## bare Mo(110) surface, reaction HfCl4 → HfCl3* + Cl* at a full inhibitor layer of ethanol (bound by EtOH → C2H5O* + ½ H2; 5.9 per nm²), less one molecule per cell,, simulation cell cross-section 1.54 nm²
rev-vdW-DF2//r2SCAN+rVV10 results
remark: not checked against measurements; the inhibitors move aside, over an unknown barrier; the reference layer relaxed to a lower form
reaction energy (from the separated reactants to the adsorbed products): -0.45 eV

## dried amorphous SiO2, with strained, exposed Si and 1.4 free OH per nm², reaction O-H* + SnCl4 → O-SnCl3* + HCl, 1.45 nm² cell
rev-vdW-DF2//r2SCAN+rVV10 results
remark: not checked against measurements; one patch of a glass that a learned potential made; the slab has a lower form
reaction energy (from the separated reactants to the adsorbed products): -0.06 eV
reaction energy (from the separated reactants to the separated products): 0.22 eV
desorption energy of the gaseous product: 0.28 eV

## splitting of CCHCHCCO* into co-products CCHCHC* and CO* on the (211) face of rhodium
r2SCAN+rVV10//rev-vdW-DF2 results
remark: not checked against measurements; the slab's lower magnetic state isn't used
reaction energy (each species adsorbed separately): -1.13 eV

## the reaction Ru(Me-amd)(CO)* → Ru(Me-amd)* + CO* on Al-terminated RuAl(100), Me-amd: N,N'-dimethylacetamidinate
rev-vdW-DF2 results
remark: this method puts whole depositions too far uphill
reaction energy (each species adsorbed separately): 2.31 eV

## Ni(CH₂CHCH₂)(CH₂CHCH)* → Ni(CH₂CHCH₂)* + CH₂CHCH* on Al/Ni-terminated NiAl(110)
rev-vdW-DF2 results
remark: this method puts whole depositions too far uphill
reaction energy (each species adsorbed separately): 0.20 eV

## TiN(100) (clean surface), reaction ZrCl4 → ZrCl3* + Cl* at a full inhibitor layer of butanethiol (bound by BuSH → C4H9S* + ½ H2; 5.6 per nm²), less one molecule per cell,, simulation cell cross-section 1.78 nm²
optB88-vdW//r2SCAN+rVV10 results
remark: not checked against measurements; other bonds change too; the inhibitors move aside, over an unknown barrier; the reference layer relaxed to a lower form
reaction energy (from the separated reactants to the adsorbed products): -0.54 eV

## amorphous phase of As₂Se₃, reaction As-As + H2O → As-OH + H-As of one molecule with one As-As bond, at one 2.57 Å bond picked as typical, with the attacked As bonded to 2 Se and 1 As, and the leaving As to 2 Se and 1 As at angles of 96° and 97° to the bond
r2SCAN on r2SCAN+rVV10 geometries results
remark: the same calculation in r2SCAN+rVV10 missed its lab check on reaction energies; a learned potential made the glass
reaction energy (from the free gas and the empty glass, negative if favourable): 0.91 eV

## CH₂NH* → CH₂N* + H* on Si-terminated HfSi(210) (b < c < a)
r2SCAN+rVV10//rev-vdW-DF2 results
remark: not checked against measurements
reaction energy (each species adsorbed separately): -0.19 eV

## H-precovered Si(001)-(2×1), reaction site excepted, with one As atom as the nearest non-bonded top-layer neighbour of like type, reaction Cl* + H* → HCl(g) (recombinative desorption) at neighbouring atoms of two dimers in one row (Si-Cl and Si-H), As left uncapped by H, simulation cell 2.36 nm² in area
HSE06-D3(BJ)//r2SCAN+rVV10 results
remark: not checked against measurements
reaction energy (to the separated products): 3.14 eV
reaction energy (to the adsorbed products, before desorption): 2.89 eV
desorption energy of the gaseous product: 0.25 eV

## the reaction Al(CH3)F* → AlF* + CH3* on Al-terminated γ-TiAl(110)
RPBE//rev-vdW-DF2 results
remark: this method puts whole depositions too far uphill
reaction energy (each species adsorbed separately): 0.51 eV

## F-terminated m-HfO₂(-111) (18.3 F nm⁻²), ligand transfer F* + Si(CH3)4 → CH3* + SiF(CH3)3, which hands CH3 to a top Hf atom (originally bonded to 5 F and 3 O), 1.31 nm^2 surface supercell
r2SCAN+rVV10 results
remark: not checked against measurements; other bonds change too; the product has a lower form; the starting site has a lower form; the surface is metastable, as it has a lower form
reaction energy (from the separated reactants to the separated products): 1.51 eV
desorption energy of the gaseous product: 1.23 eV

## reaction Ni(CH2CHCH2)(Cp)* + O* → Ni(CH2CHCH)(Cp)* + OH* on Ni(111)
r2SCAN+rVV10//rev-vdW-DF2 results
remark: this method puts whole depositions too far uphill
reaction energy (each species adsorbed separately): -1.82 eV

## scission of surface-bound CH₃C into surface-bound CH₃ and a carbon adatom on the Al/Sc termination of Al₃Sc(111)
rev-vdW-DF2 results
remark: not checked against measurements; an adsorbed atom has sunk below the surface
reaction energy (each species adsorbed separately): -0.37 eV

## otherwise clean Si₀.₇₅Ge₀.₂₅(001)-(2×1) coherently strained to Si (−1.0% strain), reaction Cl* + H* → HCl(g) (recombinative desorption) at neighbouring atoms of two dimers in one row (Si-Cl and Si-H), periodic surface cell, 2.36 nm²
HSE06-D3(BJ)//r2SCAN+rVV10 results
remark: not checked against measurements; one random arrangement of the alloy
reaction energy (to the separated products): 2.54 eV
reaction energy (to the adsorbed products, before desorption): 2.12 eV
desorption energy of the gaseous product: 0.43 eV

## reaction Ni(CH2CHCH)(Cp)* → Ni(Cp)* + CH2CHCH* on Ni/Si-terminated NiSi(111)
RPBE//rev-vdW-DF2 results
remark: this method puts whole depositions too far uphill
reaction energy (each species adsorbed separately): -0.97 eV

## bare Ru(0001) surface, reaction SiMe2(nOct)(NMe2) → C12H28NSi* + H* (by C-H scission; SiMe2(nOct)(NMe2) = (dimethylamino)dimethyl(octyl)silane), simulation cell cross-section 1.57 nm²
rev-vdW-DF2//r2SCAN+rVV10 results
remark: not checked against measurements
reaction energy (from the separated reactants to the adsorbed products, with the surface annealed): -2.38 eV

## bond scission of adsorbed BCl₂ that gives BCl* and Cl* on cobalt (0001)
rev-vdW-DF2 results
remark: not checked against measurements
reaction energy (each species adsorbed separately): -0.94 eV

## Si(100)-(2×1), with one Cl on each dimer atom, etch step (*Si)2(*SiCl)Si• + Br2(g) → (*Si)2(*SiCl)SiBr + Br(g) (the dangling bond taking Br from Br2), 1.18 nm² cell
HSE06-D3(BJ)//r2SCAN+rVV10 with a ωB97M-V cluster correction results
remark: not checked against measurements; without the halogen atom's spin-orbit coupling
reaction energy (from the separated reactants to the separated products): -1.64 eV
reaction energy (from the separated reactants to the adsorbed products, before desorption): -1.81 eV

## the reaction cyclo[CH2CH2CH2CH2CH2]* → cyclo[CH2CH2CH2CH2CH]* + H* on Si-terminated TaSi2(10-12)
rev-vdW-DF2 results
remark: not checked against measurements
reaction energy (each species adsorbed separately): -0.22 eV

## reaction dmap* + NH3* → Hdmap* + NH2* on Cu(111), Hdmap: 1-dimethylamino-2-propanol, dmap: 1-dimethylamino-2-propoxide
r2SCAN+rVV10//rev-vdW-DF2 results
remark: not checked against measurements
reaction energy (each species adsorbed separately): 1.00 eV

## amorphous TiO2 with 4.1 OH per nm², reaction [C2H5O]* + Ru(EtCp)2 → EtCp* + [C2H5O]Ru(EtCp) (Ru(EtCp)2 = bis(ethylcyclopentadienyl)ruthenium) at a full inhibitor layer of ethanol (bound by EtOH + OH* → C2H5O* + H2O; 4.1 per nm²), 1.46 nm² cell
r2SCAN+rVV10 results
remark: not checked against measurements; one patch of a glass that a learned potential made
reaction energy (from the separated reactants to the separated products): 2.57 eV

## elementary step C₂H₅* + * → CH₃CH* + H* on NiSi₂(111) with Si termination
rev-vdW-DF2 results
remark: not checked against measurements
reaction energy (each species adsorbed separately): 1.03 eV

## bare W(110), reaction MoCp2H2 → MoH(C5H5)2* + H* (MoCp2H2 = bis(cyclopentadienyl)dihydridomolybdenum) at a full inhibitor layer of butanethiol (bound by BuSH → C4H9* + S* + ½ H2; 2.7 per nm²), 1.48 nm² cell
rev-vdW-DF2//r2SCAN+rVV10 results
remark: not checked against measurements; a spectator ligand has slipped on or left its metal; the inhibitors move aside, over an unknown barrier
reaction energy (from the separated reactants to the adsorbed products): -0.49 eV

## surface dissociation step AlH₃Cl* + * → AlH₃* + Cl* on Al/Rh-terminated RhAl(110)
r2SCAN+rVV10//rev-vdW-DF2 results
remark: this method puts whole depositions too far uphill
reaction energy (each species adsorbed separately): 0.14 eV